Q: What does B3LYP-D4/C-PCM give for the intermediate in the aqueous cleavage of the In-O bond of InF2(H2O)-OIn(OH)2(H2O) (a cluster model of In2O3) by HF (3 further explicit waters, etchant at 1 mol/L, a path on which the metal first binds the new group; at this point: with the bond whole and a new group other than water on the metal)?
A: The In-O distance (bond to the leaving group) is 2.164 Å.

Task: estimate the B3LYP-D4/C-PCM result for the second transition state in the aqueous cleavage of the In-O bond of In(OH)2(H2O)-OSn(OH)3 (a cluster model of an oxide of In, Ga, Zn or Sn, such as IGZO or ITO) by H2O2 (keeping its O-O bond) (3 further explicit waters, etchant at 1 mol/L, a path on which the metal first binds the new group; at this point: 2 H transfers).
Answer: In-O distance (bond to the leaving group) 2.184 Å and magnitude of the imaginary frequency 1197 cm-1

Q: What does B3LYP-D4/C-PCM give for the second transition state in the aqueous cleavage of the In-O bond of In(OH)2(H2O)-OGa(OH)2(H2O) (a cluster model of an oxide of In, Ga, Zn or Sn, such as IGZO or ITO) by H2O2 (keeping its O-O bond) (3 further explicit waters, etchant at 1 mol/L, a path on which the metal first binds the new group; at this point: 2 H transfers)?
A: The In-O distance (bond to the leaving group) is 2.183 Å and the magnitude of the imaginary frequency is 1145 cm-1.

Task: estimate the B3LYP-D4/C-PCM result for the first intermediate in the aqueous cleavage of the In-O bond of In(OH)2(H2O)-OZn(OH)(H2O)2 (a cluster model of an oxide of In, Ga, Zn or Sn, such as IGZO or ITO) by HCl (3 further explicit waters, etchant at 1 mol/L, its parts already together, a path on which the metal first binds the new group; at this point: with the bond whole and a new group other than water on the metal).
Answer: In-O distance (bond to the leaving group) 2.136 Å, In-Cl distance (new bond) 2.439 Å and angle between the new bond and the bond to the leaving group 111 degrees

Q: What does B3LYP-D4/C-PCM give for the second transition state in the aqueous cleavage of the In-O bond of In(OH)2(H2O)-OSn(OH)3 (a cluster model of an oxide of In, Ga, Zn or Sn, such as IGZO or ITO) by F⁻ (3 further explicit waters, etchant at 1 mol/L, a path on which the metal first binds the new group; at this point: In-O breaks)?
A: The In-O distance (bond to the leaving group) is 3.016 Å and the magnitude of the imaginary frequency is 62 cm-1.

Task: estimate the B3LYP-D4/C-PCM result for the intermediate for In-O bond breaking in aqueous HBr etching of In2O3 (cluster model In(OH)2(H2O)-OIn(OH)2(H2O)) (3 further explicit waters, etchant at 1 mol/L, its parts already together, a path on which the metal first binds the new group; at this point: with the bond whole and a new group other than water on the metal) (remark: a structure keeps a stray imaginary mode).
Answer: In-O distance (bond to the leaving group) 2.208 Å, In-Br distance (new bond) 2.667 Å and angle between the new bond and the bond to the leaving group 96 degrees

Q: What does B3LYP-D4/C-PCM give for the first intermediate in the aqueous cleavage of the In-O bond of In(OH)2(H2O)-OGa(OH)2(H2O) (a cluster model of an oxide of In, Ga, Zn or Sn, such as IGZO or ITO) by oxalic acid (3 further explicit waters, etchant at 1 mol/L, a path on which the metal first binds the new group; at this point: with the bond whole and a new group other than water on the metal)?
A: The In-O distance (bond to the leaving group) is 2.127 Å.